Ni3Cu2Al (P-3m1), (0001) surface, 18.5 Å film; LDA; electron work function 5.07 eV
Ag4Al5(100) (No. 2), 4.0 Å film; HSE06; electron work function 4.22 eV
AlB2-type ScZn2(11-20), 4.3 Å film; LDA; electron work function 4.06 eV
Hf3Ir2RhAl3(10-10) (No. 189), 6.2 Å film; LDA; electron work function 3.65 eV
In2Te(0001) (No. 164), 11.0 Å film; r²SCAN; electron work function 3.48 eV
ScHfZn2, (110) film, about 9 Å thick, with Zr for the outermost Hf; HSE06; electron work function 3.92 eV
Pt5Al(110) (No. 123), 3.9 Å film; LDA; electron work function 5.73 eV
Y3RhIn2Al3(10-10) (No. 189), 12.3 Å film; HSE06; electron work function 3.52 eV